{"compound": "reaction Ru(dmbd)(CO)3* → Ru(dmbd)(CO)2* + CO* on Ru(10-15) precovered with 5.9 O per nm²", "system": "1.69 nm² cell, dmbd: 2,3-dimethylbutadiene", "method": "rev-vdW-DF2", "remark": "the search may have missed a lower arrangement of the layer", "Ru-C distance in the transition state (breaking bond) [Å]": 2.50, "magnitude of the transition state's imaginary frequency (rigid slab) [cm-1]": 100, "net Bader charge on the adsorbate in the transition state [e]": -0.92, "zero-point correction to the forward barrier [eV]": -0.02}